Nb₇Mo in I4/mmm, No. 139 was studied in PBEsol+DMFT, where its largest lasting magnetic moment of any d shell in the paramagnetic regime equals 0.136 Bohr magnetons, its largest unscreened (instantaneous) d-shell local moment equals 1.759 Bohr magnetons and its QP mass enhancement equals 1.112. Mn₂Fe₃Co₂ in Cm, No. 8 was studied in PBEsol+DMFT, where its largest lasting magnetic moment of any d shell in the paramagnetic regime equals 2.047 Bohr magnetons and its largest unscreened (instantaneous) d-shell local moment equals 2.739 Bohr magnetons. Within PBEsol+DMFT, IrMn₃Ag₂ in Pm, No. 6 (-3% biaxial strain in the (001) plane) is found to have a largest lasting magnetic moment of any d shell in the paramagnetic regime of 3.670 Bohr magnetons and a largest unscreened (instantaneous) d-shell local moment of 3.800 Bohr magnetons. TiNbSn₂As₂ in P4mm, No. 99 was studied in PBEsol+DMFT, where its largest lasting magnetic moment of any d shell in the paramagnetic regime equals 0.089 Bohr magnetons, its largest unscreened (instantaneous) d-shell local moment equals 1.746 Bohr magnetons and its QP mass enhancement equals 1.110. HfRu2Cu in P4/mmm (at 12 GPa) was studied in PBEsol+DMFT, where its largest lasting magnetic moment of any d shell in the paramagnetic regime equals 0.206 Bohr magnetons, its largest unscreened (instantaneous) d-shell local moment equals 1.505 Bohr magnetons and its QP mass enhancement equals 1.209. Within PBEsol+DMFT, TiWMoCo in Imm2, No. 44 is found to have a largest lasting magnetic moment of any d shell in the paramagnetic regime of 0.630 Bohr magnetons, a largest unscreened (instantaneous) d-shell local moment of 1.737 Bohr magnetons and a QP mass enhancement of 1.586. Within PBEsol+DMFT, Mg₂RhAl₃ in R3̄m, No. 166 is found to have a largest lasting magnetic moment of any d shell in the paramagnetic regime of 0.027 Bohr magnetons, a largest unscreened (instantaneous) d-shell local moment of 1.049 Bohr magnetons and a QP mass enhancement of 1.021. TiNb₃S₄Se₄ in P3m1, No. 156 (at 4.5 GPa) was studied in PBEsol+DMFT, where its largest lasting magnetic moment of any d shell in the paramagnetic regime equals 0.264 Bohr magnetons, its largest unscreened (instantaneous) d-shell local moment equals 1.701 Bohr magnetons and its QP mass enhancement equals 1.164.